Crystal, Space group, Method, Excess enthalpy over a mechanical mixture of P63mc BP and P63mc AlP [meV/atom]
AlBP2, Cm, LDA, 164.2